Simulation summary

compound & space group & theory & result \\
\hline
ZnAu$_{3}$Cu$_{4}$ & #71 & r²SCAN & permittivity at 633 nm (ε1) -13; permittivity at 633 nm (ε2) 7.2 \\
LuCrO4Cl & C2/m & r²SCAN & energy above hull 0.0 meV/atom; cohesive energy 5.42 eV/atom; density 5.05 g/cm³ \\
Pd$_{3}$Mg$_{2}$Si$_{2}$ & #160 & r²SCAN & bulk modulus 121 GPa \\
MgHf2Ir3 & P4/mmm & r²SCAN & interband ε2 (3 eV) 15; interband ε2 (5 eV) 13 \\
Al$_{12}$CoMg$_{16}$ & #8 & r²SCAN & magnetic moment 0.00 μB/atom \\
copper(II) orthovanadate & #14 & r²SCAN & hole mass (along b) 1.8 m_e; hole mass (at 30° from a) 2.0 m_e; hole mass (at 30° from the normal to the ab plane) 10 m_e \\
RuTaB & #51 & r²SCAN & permittivity at 633 nm (ε1) 15; permittivity at 633 nm (ε2) 27 \\
ScCoP & P21/m & r²SCAN & states at the Fermi level per eV per atom of its element (Sc 3d) 0.33; states at the Fermi level per eV per atom of its element (Co 3d) 0.64; states at the Fermi level per eV per atom of its element (P 3p) 0.11 \\
GdKRb$_{2}$I$_{6}$ & #5 & r2SCAN+rVV10 & mean Bader basin volume (Rb) 30.2 Å³; mean Bader basin volume (K) 23.1 Å³; mean Bader basin volume (Gd) 18.5 Å³; mean Bader basin volume (I) 57.7 Å³ \\
C$_{7}$H$_{14}$INaO$_{6}$ & #20 & r2SCAN+rVV10 & hole mass (along b) 5.2 m_e; hole mass (along a) 16 m_e \\
Y3In & Immm & r²SCAN & resistivity times mean free path along worst axis 20.6 ×10⁻¹⁶ Ω m² \\
In$_{2}$Pt$_{2}$Ba & #139 & r²SCAN & wavelength (dip in reflectance) 480 nm; reflectance (dip in reflectance) 37 % \\
C$_{26}$H$_{20}$B$_{2}$Br$_{2}$N$_{4}$O$_{4}$ & #2 & r2SCAN+rVV10 & electron density of states mass 9.4 m_e; effective density of conduction states at 300 K 7.2e+20 per cm³; distance to the next conduction band 1.89 eV; hole mass 4.3 m_e; hole density of states mass 4.9 m_e; effective density of valence states at 300 K 2.7e+20 per cm³ \\
Y5AgZn2 & I4/mcm & r²SCAN & plasma frequency 2.03 eV; rms Fermi velocity 2.14 ×10⁵ m/s; resistivity times mean free path 28.2 ×10⁻¹⁶ Ω m²; lowest plasma frequency 1.94 eV; highest plasma frequency 2.07 eV; resistivity times mean free path along best axis 27.9 ×10⁻¹⁶ Ω m² \\
TcAgTlCl$_{6}$ & #163 & r2SCAN+rVV10 & electron density of states mass 6.5 m_e; effective density of conduction states at 300 K 4.1e+20 per cm³; distance to the next conduction band of its spin 0.00 eV; hole mass 4.4 m_e; hole density of states mass 4.6 m_e; effective density of valence states at 300 K 2.5e+20 per cm³ \\
Zn$_{4}$Rh$_{4}$Y$_{3}$ & #71 & r²SCAN & mean Bader basin volume (Y) 15.2 Å³; mean Bader basin volume (Rh) 23.4 Å³; mean Bader basin volume (Zn) 14.8 Å³ \\